Computed values

According to MS-PBEl, BaTi2TlO6 (space group Cm) (remark: doubtful: it includes the strain energy of another functional's geometry) has a formation energy from the elements of -2.41 eV atom⁻¹. At the LDA level, Mg2Pd6B (space group Fm-3m) (remark: doubtful: it includes the strain energy of another functional's geometry) shows a formation energy from the elements of -0.63 eV atom⁻¹. According to SOGGA, SrVB4 (space group P6/mmm) has a formation energy from the elements of -0.38 eV atom⁻¹. According to r²SCAN, Ba2AgMg4Al3 (space group P-4m2) has a formation energy from the elements of -0.11 eV atom⁻¹. At the PBEsol+D3(BJ) level, SrTlO6I (space group P312) (remark: doubtful: it includes the strain energy of another functional's geometry) shows a formation energy from the elements of -1.15 eV atom⁻¹. At the r²SCAN level, ZrTaNbMoS8 (space group Pmm2) (remark: doubtful: it includes the strain energy of another functional's geometry) shows a formation energy from the elements of -1.21 eV atom⁻¹. At the LDA level, PtNi7B4 (space group Cmm2) (remark: doubtful: it includes the strain energy of another functional's geometry) shows a formation energy from the elements of -0.34 eV atom⁻¹. At the LDA level, TaCr2C (space group Cmmm) (remark: doubtful: it includes the strain energy of another functional's geometry) shows a formation energy from the elements of -0.16 eV atom⁻¹. According to PBEsol, TiRhCoPb (space group F-43m) (remark: not the ground state) has a formation energy from the elements of -0.18 eV atom⁻¹. As measured, LaAl2 (Fd-3m) has a formation enthalpy of -0.52 eV/atom (298 K). At the SevenNet-l3i5 (machine-learned potential) level, cubic Laves phase LaAl2 shows a formation energy from the elements of -0.53 eV atom⁻¹. According to r²SCAN, PbPtO3 (space group Cmcm) has a formation energy from the elements of -0.91 eV atom⁻¹. According to r2SCAN+SOC, In2GeSTe2 (space group P3m1) (remark: doubtful: it includes the strain energy of another functional's geometry) has a formation energy from the elements of -0.27 eV atom⁻¹. At the r²SCAN level, CrInTe4 (space group P2/m) (remark: doubtful: it includes the strain energy of another functional's geometry) shows a formation energy from the elements of -0.25 eV atom⁻¹. At the LDA level, AgPd2Sn4 (space group R-3m) shows a formation energy from the elements of -0.31 eV atom⁻¹. At the PBEsol level, BiAsTe (space group Pnma) shows a formation energy from the elements of -0.03 eV atom⁻¹. At the PET-OMAD-S (machine-learned potential) level, Ba2InTe4 (space group P2_1/m) shows a formation energy from the elements of -1.10 eV atom⁻¹. At the PET-OMat-S (machine-learned potential) level, SrCaTe4 (space group P4/nbm) shows a formation energy from the elements of -1.10 eV atom⁻¹. At the PBEsol level, Sr4PSbICl (space group P-1) (P-1-ordered) shows a formation energy from the elements of -1.50 eV atom⁻¹. According to AM05, CoPtRu6Si8 (space group Pm) (remark: doubtful: it includes the strain energy of another functional's geometry) has a formation energy from the elements of -0.64 eV atom⁻¹. According to PBEsol, TiGeO4 (space group I-4) has a formation energy from the elements of -2.33 eV atom⁻¹. At the SevenNet-l3i5 (machine-learned potential) level, Ti4Co8Sn3Si (space group R-3m) shows a formation energy from the elements of -0.48 eV atom⁻¹. According to PBEsol, Pt4GeTe5 (space group R-3m) has a formation energy from the elements of -0.16 eV atom⁻¹. At the LDA level, BaPb2Ta2O8 (space group R3m) (remark: doubtful: it includes the strain energy of another functional's geometry) shows a formation energy from the elements of -2.56 eV atom⁻¹. According to r²SCAN, Y6CuAuAl4 (space group I4/mmm) has a formation energy from the elements of -0.49 eV atom⁻¹. At the mBEEF level, NbCr6Mo (space group P4/mmm) (remark: doubtful: it includes the strain energy of another functional's geometry) shows a formation energy from the elements of 0.29 eV atom⁻¹. According to SevenNet-l3i5 (machine-learned potential), Ti3MoGa2 (space group Cmmm) has a formation energy from the elements of -0.40 eV atom⁻¹. At the BEEF-vdW level, W2TiMoS8 (space group P3m1) shows a formation energy from the elements of -0.94 eV atom⁻¹. According to PBEsol, CrFe4Ni3 (space group C2) (remark: doubtful) has a formation energy from the elements of 0.02 eV atom⁻¹. At the vdW-DF-cx level, Na2Ge4O9 (space group Pca2_1) (remark: doubtful: it includes the strain energy of another functional's geometry) shows a formation energy from the elements of -1.74 eV atom⁻¹. According to mBEEF, MgBiSeS (space group R3m) has a formation energy from the elements of -0.58 eV atom⁻¹. At the MACE-MPA-0 (machine-learned potential) level, Mg6S3Se2Te (space group R3m) shows a formation energy from the elements of -1.25 eV atom⁻¹. At the r2SCAN+SOC level, Mg3Pt4Al (space group I4/mmm) (remark: doubtful: it includes the strain energy of another functional's geometry) shows a formation energy from the elements of -0.94 eV atom⁻¹.